DFT results

When InPt₂Lu₂ [P4/mbm, #127] is calculated with r²SCAN, the energy of formation is -1.18 eV/atom.
When Al₃FeZr₂ [R3̄m, #166] is calculated with r²SCAN, the energy of formation is -0.50 eV/atom.
When Bi₂Ba₃Te₂S₄ [R3̄m, #166] is calculated with r2SCAN+rVV10, the energy of formation is -1.47 eV/atom.
When MgSi(OH)6 [R3] is calculated with r2SCAN+D3, the energy of formation is -1.76 eV/atom.
When CoSi2O5 [P21] is calculated with r2SCAN+U, the energy of formation is -2.65 eV/atom.
When Sr2LaMn2O7 [I4mm] is calculated with r²SCAN, the energy of formation is -2.88 eV/atom.
We ran PBE on PtMnSr₂O₆ [I4/m, #87] and found that its energy of formation is -1.82 eV/atom.
We ran r²SCAN on BeNiTi [Pnma, #62] and found that its energy of formation is -0.34 eV/atom.
We ran PBE0 on cubic perovskite RbHgF3 [Pm-3m] and found that its energy of formation is -2.06 eV/atom.
We ran r2SCAN+U on MnCa₂TeO₆ [P2₁/c, #14] and found that its energy of formation is -2.42 eV/atom.
We ran r²SCAN on IrMg₃ [P6₃/mmc, #194] and found that its energy of formation is -0.27 eV/atom.
Measurements on BeO (P63mc) find a formation enthalpy of -610 kJ/mol, or -3.16 eV/atom (298 K). We ran r2SCANh on BeO [F-43m] and found that its energy of formation is -2.99 eV/atom.
We ran r²SCAN on BeFe₂B₂ [Cmmm, #65] and found that its energy of formation is -0.24 eV/atom.
We ran r2SCANh on hafnium tungstate [P2, #3] and found that its energy of formation is -2.64 eV/atom.
In the lab, EuTe (rock-salt, Fm-3m) shows a formation enthalpy of -389.9 kJ/mol (298 K). We ran r2SCAN+D3 on europium telluride [F4̄3m, #216] and found that its energy of formation is -1.57 eV/atom.
Measurements on TiCl3 (α, BiI3 type, R-3) find a formation enthalpy of -691 kJ/mol. We ran r2SCAN+U+rVV10 on TiCl3 [C2/m] and found that its energy of formation is -1.90 eV/atom.